Simulation summary

* aqueous conversion of [HfF4(H2O)2] (octahedral, singlet) to [HfF4(H2O)4] (dodecahedral, singlet), balancing H2O in the liquid state: PBE0-D3(BJ)/SMD//B3LYP-D4 with no outer waters (remark: not checked against measurements) change in standard Gibbs free energy at 25 °C 40.1 kJ mol⁻¹
* aqueous conversion of [Mn(C6H5O7)(H2O)4]⁻ (octahedral, sextet, ligand bound by 2 carboxyl O, protonated at alcohol O) to [Mn(C6H5O7)(H2O)2]⁻ (trigonal bipyramidal, sextet, ligand bound by 1 alcohol OH and 2 carboxyl O, protonated at coordinated alcohol O), balanced by liquid water; ligand, in any protonation state: citrate: r2SCAN-D4/SMD//B3LYP-D4 with no outer waters (remark: not checked against measurements) change in standard Gibbs free energy at 25 °C -2.9 kJ mol⁻¹
* aqueous conversion of [Cu(C5H7NO4)(H2O)]⁻ (T-shaped, singlet, ligand bound by 1 amine N and 1 carboxyl O) to [Cu(C5H7NO4)(H2O)2]⁻ (T-shaped, singlet, ligand bound by 1 amine N), balanced by liquid water; ligand, in any protonation state: L-glutamate: ωB97M-V/SMD//B3LYP-D4 with 12 explicit outer waters and a learned potential's vibrations (remark: not checked against measurements; unsure by about 10 kJ/mol) change in standard Gibbs free energy at 25 °C 11.0 kJ mol⁻¹
* aqueous conversion of [Ti(C2O4)(OH)(H2O)3]⁺ (distorted octahedral, singlet, ligand bound by 2 carboxyl O) to [TiO(C2HO4)(H2O)4]⁺ (octahedral, singlet, ligand bound by 1 carboxyl O, protonated at carboxyl O), balanced by liquid water; ligand, in any protonation state: oxalate: PBE0-D3(BJ)/SMD//B3LYP-D4 with no outer waters (remark: not checked against measurements) change in standard Gibbs free energy at 25 °C 13.8 kJ mol⁻¹